Calculated properties

Q: What does r2SCAN+U give for Li₂MnSiO₄ [Pmn2₁, #31]?
A: The energy above hull is 0.0 meV/atom and the density is 3.19 g/cm³.

Q: What does r2SCAN and HSE06 give for ScTaNbO6 [P42nm] (remark: signs depend on the cell's orientation)?
A: The piezoelectric strain coefficient (d15) is 2.9 pC/N, the piezoelectric strain coefficient (d31) is -0.8 pC/N and the piezoelectric strain coefficient (d33) is 0.6 pC/N.

Q: What does r2SCAN give for CaMg2CrN4 [Pmn21]?
A: The electronic permittivity is 5.43, the ionic permittivity is 6.14, the refractive index is 2.33, the birefringence is 0.059, the reflectance below the gap is 0.160 and the electronic polarisability is 14.9 Å³ per formula unit.

Task: estimate the r2SCAN+U result for BiMg₂FeO₆ [R3, #146] (at 600 K).
Answer: cubic forces at classical thermal displacements percent of harmonic 21, four phonon percent of heat carrying phonons scattering 6 and tunnelling percent of conductivity 12

Task: estimate the r2SCAN result for Ba₃HfIr₂O₉ [P6₃/mmc, #194].
Answer: rms displacement at 298 K (Ba, c) 0.084 Å, rms displacement at 298 K (Ba, perpendicular to c) 0.078 Å, rms displacement at 298 K (Hf, c) 0.052 Å, rms displacement at 298 K (Hf, perpendicular to c) 0.054 Å, rms displacement at 298 K (Ir, c) 0.048 Å and rms displacement at 298 K (Ir, perpendicular to c) 0.051 Å

Task: estimate the r2SCAN+SOC result for mobile electrons in ordered Mg₀.₅Cd₀.₅SiAs₂ [I4̄, #82].
Answer: highest power factor over relaxation time (300 K) 14 ×10¹⁰ W/(m K² s), highest power factor over relaxation time (600 K) 43 ×10¹⁰ W/(m K² s) and highest power factor over relaxation time (900 K) 80 ×10¹⁰ W/(m K² s)

Task: estimate the r2SCAN result for β-AgGaO₂ (remark: signs depend on the cell's orientation).
Answer: electrons' part of the Pockels coefficient (r33) 19.9 pm/V, electrons' part of the Pockels coefficient (r23) -1.63 pm/V, electrons' part of the Pockels coefficient (r42) -1.62 pm/V, electrons' part of the Pockels coefficient (r13) -1.27 pm/V and electrons' part of the Pockels coefficient (r51) -1.23 pm/V

Task: estimate the r2SCAN+rVV10 and r2SCAN result for Mg4Se3S [R3m].
Answer: electron Frohlich coupling 0.743, electron polaron binding 34 meV, electron polaron mass 0.26 m_e and mean longitudinal polar phonon 45 meV

Task: estimate the r2SCAN+rVV10 result for BiScTe₃ [R3m, #160].
Answer: mean phonon frequency (Bi) 74 cm-1, mean phonon frequency (Sc) 178 cm-1 and mean phonon frequency (Te) 96 cm-1

Q: What does r2SCAN+rVV10 give for 2H-MoSeS [P63mc]?
A: The percent change of axes for 1 percent of volume (a) is 0.13 and the percent change of axes for 1 percent of volume (c) is 0.75.

Task: estimate the r2SCAN+rVV10 result for BaSr₂SnS₄ [Imma, #74] (remark: has imaginary modes).
Answer: most imaginary phonon frequency -74 cm-1, highest phonon frequency 279 cm-1 and highest longitudinal phonon frequency at gamma 279 cm-1

Q: What does r2SCAN+rVV10 and r2SCAN give for La₃Au₃Bi₄ [I4̄3d, #220] (remark: signs depend on the cell's orientation)?
A: The piezoelectric strain coefficient (d14) is -9.5 pC/N.

Task: estimate the r2SCAN+SOC result for mobile electrons in Na₂HPO₄·H₂O [P1̄, #2].
Answer: Seebeck coefficient at 900 K (doping 1e+18 per cm³) -548 μV/K, Seebeck coefficient at 900 K (doping 1e+19 per cm³) -352 μV/K and Seebeck coefficient at 900 K (doping 1e+20 per cm³) -167 μV/K

Task: estimate the HSE06+SOC result for ordered Cd₀.₅Zn₀.₅O [Pmn2₁, #31].
Answer: undoped Seebeck coefficient (900 K) -617 μV/K

Task: estimate the r2SCAN+SOC result for ordered ZnGe₀.₅Si₀.₅As₂ [I4̄, #82] (remark: The undoped crystal's own electrons and holes change the coefficient by 10 μV/K or more up to 10¹⁸ per cm³ at 900 K, and the second set's often at heavier doping and lower temperature too. Those values hang on the gap, and on giving electrons and holes the same relaxation time. r2SCAN usually makes a gap too narrow. HSE06 gives these bands a gap of 1.34 eV).
Answer: undoped Seebeck coefficient (a, 600 K) -294 μV/K, undoped Seebeck coefficient (a, 900 K) -183 μV/K, undoped Seebeck coefficient (c, 600 K) -267 μV/K and undoped Seebeck coefficient (c, 900 K) -146 μV/K

Task: estimate the HSE06+SOC result for mobile electrons in CaP₂ [P2₁/c, #14].
Answer: highest power factor over relaxation time (with a coefficient of at least 100 microvolt per K, 300 K) 10 ×10¹⁰ W/(m K² s)

Q: What does r2SCAN give for MgSeO₃ [Pnma, #62] (at 300 K)?
A: The cubic forces at classical thermal displacements percent of harmonic is 14, the four phonon percent of heat carrying phonons scattering is 4 and the tunnelling percent of conductivity is 6.

Q: What does r2SCAN give for DyVO4 [I41/amd] (at 600 K)?
A: The median free path (heat carriers) is 16 nm, the median speed (heat carriers) is 3.0 km/s and the median lifetime (heat carriers) is 5.0 ps.

Task: estimate the r2SCAN result for Y₂MnS₄ [Cmc2₁, #36].
Answer: spontaneous polarisation 14.1 μC/cm², switching barrier upper bound 14.2 meV/atom, polar well depth upper bound 14.2 meV/atom, ideal switching field upper bound 13.5 MV/cm and non-polar reference's energy above the crystal 14.2 meV/atom

Task: estimate the r2SCAN result for CaAg₂Ge₂ [I4/mmm, #139].
Answer: compliances at 0 K (S11 + S12) 9.95 1/TPa, compliances at 0 K (S13) -4.45 1/TPa and compliances at 0 K (S33) 11.9 1/TPa

Task: estimate the r2SCAN result for monoclinic Cu₂SiS₃.
Answer: mean phonon frequency (Cu) 118 cm-1, mean phonon frequency (Si) 364 cm-1 and mean phonon frequency (S) 286 cm-1

Q: What does HSE06 give for the Be 1s XPS peak of B3 BeS?
A: The binding energy from the valence band top is 111.23 eV.

Q: What does r2SCAN+SOC give for mobile electrons in orthorhombic perovskite BaHfS₃?
A: The Seebeck coefficient at 600 K (doping 1e+18 per cm³) is -598 μV/K, the Seebeck coefficient at 600 K (doping 1e+19 per cm³) is -403 μV/K, the Seebeck coefficient at 600 K (doping 1e+20 per cm³) is -228 μV/K and the Seebeck coefficient at 600 K (doping 1e+21 per cm³) is -78 μV/K.

Q: What does r2SCAN+SOC give for holes in Ba₂UO₂(PO₄)₂ [P1̄, #2] (remark: The holes are so heavy that they may hop rather than move in bands, which the calculation assumes)?
A: The Seebeck coefficient at 600 K (doping 1e+18 per cm³) is 746 μV/K, the Seebeck coefficient at 600 K (doping 1e+19 per cm³) is 548 μV/K, the Seebeck coefficient at 600 K (doping 1e+20 per cm³) is 349 μV/K and the Seebeck coefficient at 600 K (doping 1e+21 per cm³) is 144 μV/K.

Task: estimate the r2SCAN+rVV10 result for Ba6SeS5 [C2/m].
Answer: volume 33.2 Å³ per atom

Task: estimate the r2SCAN+rVV10 result for MgZnSnSe4 [I-4] (at 300 K).
Answer: cubic forces at classical thermal displacements percent of harmonic 19, four phonon percent of heat carrying phonons scattering 8 and tunnelling percent of conductivity 1

Q: What does r2SCAN give for PdInTaO₆ [P4₂nm, #102] (at 600 K)?
A: The median free path (heat carriers) is 37 nm, the median speed (heat carriers) is 3.2 km/s and the median lifetime (heat carriers) is 11 ps.

Task: estimate the r2SCAN+rVV10 result for Sr₃ScP₃ [Pnma, #62].
Answer: vibrational free energy (50 K) 32 meV/atom, vibrational free energy (100 K) 28 meV/atom, vibrational free energy (200 K) 9 meV/atom, vibrational free energy (298 K) -20 meV/atom, vibrational free energy (600 K) -153 meV/atom and vibrational free energy (1000 K) -388 meV/atom

Q: What does HSE06+SOC give for mobile electrons in Y₃BiO₆ [Cmc2₁, #36]?
A: The Seebeck coefficient at 300 K (doping 1e+18 per cm³) is -496 μV/K, the Seebeck coefficient at 300 K (doping 1e+19 per cm³) is -302 μV/K, the Seebeck coefficient at 300 K (doping 1e+20 per cm³) is -129 μV/K and the Seebeck coefficient at 300 K (doping 1e+21 per cm³) is -35 μV/K.

Q: What does HSE06+SOC give for mobile electrons in Ca₂LaAgSe₄ [P2/m, #10]?
A: The Seebeck coefficient at 900 K (doping 1e+18 per cm³) is -609 μV/K, the Seebeck coefficient at 900 K (doping 1e+19 per cm³) is -411 μV/K, the Seebeck coefficient at 900 K (doping 1e+20 per cm³) is -216 μV/K and the Seebeck coefficient at 900 K (doping 1e+21 per cm³) is -55 μV/K.

Task: estimate the r2SCAN result for SrZn₂P₂ [P3̄m1, #164] (at 300 K).
Answer: lattice thermal conductivity within one 100 nm grain (a) 5.6 W/(m K), lattice thermal conductivity within one 100 nm grain (b) 5.6 W/(m K) and lattice thermal conductivity within one 100 nm grain (c) 3.4 W/(m K)

Task: estimate the r2SCAN+rVV10 result for BiSnBS₄ [P2₁, #4].
Answer: vibrational free energy (50 K) 46 meV/atom, vibrational free energy (100 K) 41 meV/atom, vibrational free energy (200 K) 21 meV/atom, vibrational free energy (298 K) -8 meV/atom, vibrational free energy (600 K) -137 meV/atom and vibrational free energy (1000 K) -365 meV/atom